Calculated properties

| Crystal | Symmetry | System | Method | 900 K Seebeck coefficient when doped to 1e+18 carriers per cubic centimeter [uV/K] | 900 K Seebeck coefficient when doped to 1e+19 carriers per cubic centimeter [uV/K] | 900 K Seebeck coefficient when doped to 1e+20 carriers per cubic centimeter [uV/K] | 900 K Seebeck coefficient when doped to 1e+21 carriers per cubic centimeter [uV/K] |
|---|---|---|---|---|---|---|---|
| monoclinic Ca2HfZrO6 | P21/c | conduction electrons | r2SCAN + SOC | -729 | -532 | -339 | -172 |